the study of adsorption in BEEF-vdW (on RPBE's structures) predicts that the (110) surface of Li2MgIn (Fm-3m) has a Bayesian error estimate for the COOH adsorption energy (BEEF-vdW) of 0.38 eV, a BEEF-vdW error estimate for the adsorption energy of COOH relative to that of HCOO of 0.16 eV and a Bayesian error estimate for the HCOO adsorption energy (BEEF-vdW) of 0.44 eV. the study of adsorption in BEEF-vdW (on RPBE's structures) predicts that the (110) surface of MnFe3Al4 (I4/mmm) (slab: large) has a Bayesian error estimate for the COOH adsorption energy (BEEF-vdW) of 0.23 eV, a Bayesian error estimate for the HCOO adsorption energy (BEEF-vdW) of 0.35 eV and a BEEF-vdW error estimate for the adsorption energy of COOH relative to that of HCOO of 0.24 eV. the study of adsorption in BEEF-vdW (on RPBE's structures) predicts that the (101) facet of VGa intermetallic (P4/mmm, No. 123) has a Bayesian error estimate for the COOH adsorption energy (BEEF-vdW) of 0.21 eV, a BEEF-vdW error estimate for the adsorption energy of COOH relative to that of HCOO of 0.20 eV and a Bayesian error estimate for the HCOO adsorption energy (BEEF-vdW) of 0.28 eV. the study of adsorption in BEEF-vdW (on RPBE's structures) gives the (210) facet of MnFeGa intermetallic (Pnma, No. 62) a Bayesian error estimate for the COOH adsorption energy (BEEF-vdW) of 0.21 eV, a BEEF-vdW error estimate for the adsorption energy of COOH relative to that of HCOO of 0.24 eV and a Bayesian error estimate for the HCOO adsorption energy (BEEF-vdW) of 0.26 eV. the study of adsorption in BEEF-vdW (on RPBE's structures) gives the (001) facet of Sr4Ag3In intermetallic (Pmm2, No. 25) a Bayesian error estimate for the COOH adsorption energy (BEEF-vdW) of 0.27 eV, a BEEF-vdW error estimate for the adsorption energy of COOH relative to that of HCOO of 0.11 eV and a Bayesian error estimate for the HCOO adsorption energy (BEEF-vdW) of 0.33 eV.